Within DFT (PBEsol), Al$_\text{i}$ in 3C-gallium monophosphide (charge +1) is found to have an on-site force constant of Al (softest direction) of 7.7 eV/Å², an on-site force constant of Al (intermediate direction) of 7.7 eV/Å² and an on-site force constant of Al (stiffest direction) of 14.3 eV/Å².